G0W0@ωB97X-D3(BJ)//ωB97X-D3(BJ) run on gaseous In(dmp), name: (3-dimethylaminopropyl)indium finished: binding energy of occupied level 1 counted down from the HOMO, degenerate levels counted once = 6.6 eV
PBEsol on HSE06 geometries run on α-Al₂O₃ in R-3c, No. 167, Ca_Al–Ca_Al center, charge -1, spin 1/2, about C1 symmetry, nucleus: Al with 6 O at 1.82 to 1.97 Å, 1.92 Å from the atom with the most spin (remark: the isotropic part lacks core polarization) finished: isotropic hyperfine parameter a for ²⁷Al = -14.3 MHz, ²⁷Al anisotropic hyperfine constant b (A∥ = a + 2b) = 0.65 MHz
DD-RSH-CAM run on AlSb in F-43m, Pd on Al's site finished: zero-phonon line for hole capture in charge state -2 = 1.10 eV, relaxation energy for hole capture in charge state -2 = 0.14 eV, avg. phonon energy (h⁺ capture at q = -2) = 29 meV, lower limit of the Huang-Rhys parameter for hole capture at q = -2 = 4.9, crossing-point barrier for nonradiative multiphonon hole capture by the center in charge state -2 = 1.65 eV, emission peak energy for radiative hole capture in charge state -2 = 0.96 eV
PBEsol on rescaled r2SCAN geometries run on hexagonal Re in P6₃/mmc, No. 194, freestanding 4.02-nm-thick (0001)-oriented thin film, 18-layer slab (remark: this method missed its lab check on elements' work functions) finished: work function = 5.02 eV
r²SCAN run on amorphous In-Ga-O with In:Ga = 2:1, O atom (bonded to 2 In and 1 Ga; to 3 In and 1 Ga without the defect; 2.47 Å from the defect) at interstitial H (charge -1; as a hydroxyl; nearest metals Ga at 2.3 Å, In at 2.4 Å, In at 2.5 Å, In at 2.7 Å and In at 2.8 Å) (remark: such values missed their lab check; a learned potential made the glass; it may ionize in a larger cell; metals trap two of the electrons, and in HSE06 such forms are almost never as stable as charge +1) finished: ¹⁷O quadrupolar coupling constant C_Q = 3.54 MHz, ηQ = 0.73
r2SCAN on HSE06 geometries run on wurtzite AlN in P63mc, Sc on Al's site next to a vacancy of Al, charge -2, spin 1/2, about C1 symmetry, nucleus: N with 3 Al at 1.87 to 1.89 Å, with the most spin (remark: in a test radical the isotropic part was over 25% off the all-electron value) finished: isotropic hyperfine parameter A_iso of ¹⁴N = 50.8 MHz, axial part b of the ¹⁴N hyperfine interaction (A∥ = a_iso + 2b) = 35.9 MHz
HISS run on monoclinic ZrO₂ in P2₁/c, No. 14, Cd_Zr center, total magnetization (μB): 1 for q = +1, 0 for q = 0 (remark: the same atoms are lower as another defect; the carrier changes its orbital on the way; the host also self-traps holes; such barriers missed their lab check, and real ones can be far lower) finished: activation barrier for capture of a hole at charge 0, Marcus model = 0.01 eV
HSE06 run on monoclinic HfO₂ in P2₁/c, No. 14, F_O–Sc_Hf center, ground-state structure at each charge state q (remark: the supercell may bias an open shell's anisotropy; not checked against measurements) finished: formation enthalpy change ΔHf of the defect (q = -1, EF = E_VBM) at -1.5% hydrostatic volumetric strain = 58 meV, formation enthalpy change ΔHf of the defect (q = -1, EF = E_VBM) at +1.5% hydrostatic volumetric strain = -36 meV, ΔE_form (-2% biaxial strain, (001) plane, q = -1, EF at VBM) = 97 meV, ΔE_form (+2% biaxial strain, (001) plane, q = -1, EF at VBM) = -101 meV, strain-induced shift in formation energy for charge state q = -1 with EF at the valence band maximum, uniaxial stress along [100], ε = -1% = 72 meV, strain-induced shift in formation energy for charge state q = -1 with EF at the valence band maximum, uniaxial stress along [100], ε = +1% = -70 meV
r2SCAN on r2SCAN+rVV10 geometries run on (0001) face of wurtzite-structure ZnO after hydroxylation, carrying 5.6 OH bridges per nm², intact adsorbed acetylacetone (enol), coverage 0.92 × 10¹⁴ cm⁻² (remark: the slab has an unscreened polarization field; at best metastable, as a reacted form is lower; a bond of the surface opens) finished: adsorbate-induced VL shift vs. the surface before adsorption = 0.94 eV
rev-vdW-DF2 run on α-cristobalite SiO2(101) with 4.9 single silanols per nm², band of the O-H stretch of OH bonded to Si (one mode per cell) at the reacting site after the step Al-O-H* + HfCl4 → Al-O-HfCl3* + HCl (earlier: AlMe3 monomer binds at O-H and loses Me as CH4, then H2O replaces the grafted group's Me with OH, releasing CH4 (twice)), 1.6 nm² cell (remark: not checked against measurements; the product may have lower forms) finished: IIR per cell (E ⊥ surface) = 8.1 km/mol
rev-vdW-DF2 run on reaction Ni(dmap)2* → Ni(CH3N(CH3)CH2C(CH3)O)(dmap)* + H* on Al/Ni-terminated NiAl(110) precovered with 21.9 Ni per nm², 1.64 nm² cell, dmap: 1-dimethylamino-2-propoxide finished: dTS(C-H), breaking bond = 1.56 angstrom, magnitude of the TS imaginary frequency with the slab atoms held fixed = 822 cm-1, net Bader charge of the adsorbate at the transition state = -0.20 e, ZPE(TS) − ZPE(reactant state) = -0.19 eV
r2SCAN+rVV10 run on bare Mo(110) surface, N atom (bonded to H, and to 3 Mo of the surface) of intact adsorbed NH, coverage 0.89 × 10¹⁴ cm⁻² finished: length of the N–H bond = 1.02 angstrom, shortest N–Mo_surf bond distance = 2.08 angstrom, longest N–Mo bond length to the surface = 2.12 angstrom, vertical offset Δz from the highest non-H atom of the pre-adsorption surface = 1.3 angstrom
HSE06 on r2SCAN geometries run on added Au atom in a-SiO₂, charge +2, Fermi level at the gap centre, ⟨lowest-energy site⟩ averaged over the simulation cells (remark: not checked against measurements; a learned potential made the glass) finished: solution energy referenced to the isolated Au atom = 3.57 eV
r²SCAN run on amorphous In-Ga-Zn oxide (In:Ga:Zn = 3:2:1), Ga atom (with a share of the trapped electrons; neighbours O at 1.90, 1.92 and 2.12 Å; nearest metal Zn at 2.34 Å; 1.74 Å from the defect) at an O vacancy (charge 0; the missing O was bonded to 1 In, 1 Ga and 2 Zn; nearest metals Ga at 1.7 Å, Zn at 2.0 Å, In at 2.4 Å, Zn at 2.5 Å and Ga at 3.2 Å) (remark: such values missed their lab check; a learned potential made the glass) finished: ⁷¹Ga quadrupole coupling constant (C_Q) = 30.1 MHz, ηQ = 0.50
LAK on r2SCAN geometries run on amorphous 2:1:3 indium-gallium-zinc oxide, O atom (bonded to 4 Zn at 1.93 to 2.04 Å), non-defective cell, melt-quench realization 7 (remark: such values missed their lab check; a learned potential made the glass) finished: ¹⁷O quadrupolar coupling constant C_Q = -2.43 MHz
rev-vdW-DF2 on r2SCAN+rVV10 geometries run on amorphous phase of InGaZnO₄, one Ar atom, at one cell's bottleneck, in a ring of 3 Ga, 2 In and 5 O atoms, centred 1.79 Å from the nearest atom of the undisturbed glass, closest contact Ar to O 2.47 Å (remark: not checked against measurements; a learned potential made the glass; bonds of the glass change; a lower path may be missing) finished: gas permeation barrier, taken as the maximum insertion energy along the easiest path through the glass with respect to the free gas = 4.54 eV, percolation barrier for diffusion through the glass, measured from the deepest site = 3.94 eV